Simulation summary

Compound	Space group	Method	Strongest infrared line [cm-1]	Strongest infrared line's intensity [km/mol]	Total infrared intensity [km/mol]	Highest polar longitudinal frequency [cm-1]	expt.
AuAgF$_{4}$	I4/mcm, no. 140	r2SCAN	544	389	885	592	-
SrB$_{2}$C$_{2}$	I4/mcm, no. 140	r2SCAN	1073	10487	12301	1220	-
AlAuSe$_{2}$	Ibam, no. 72	r2SCAN+rVV10 and r2SCAN	335	429	861	382	-
hexagonal BN	-	r2SCAN+rVV10 and r2SCAN	1370	2362	2469	1623	BN (cubic, zinc blende, F-43m): zone-centre LO phonon = 1305 cm⁻¹ (298 K, Raman scattering)
AuLaBaSe$_{2}$S	Cmcm, no. 63	r2SCAN+rVV10 and r2SCAN	130	337	1628	261	-
La$_{4}$Sr$_{3}$O$_{9}$	Cc, no. 9	r2SCAN	198	2090	13528	542	-
ludwigite-type Ni$_{2}$CoO$_{5}$B	-	r2SCAN+U and HSE06	1226	1644	6324	1364	-
Fe(C$_{4}$H$_{4}$N$_{8}$)(SCN)$_{2}$·2H$_{2}$O	P$\bar{1}$, no. 2	r2SCAN+rVV10 and r2SCAN	3226	4577	15613	3414	-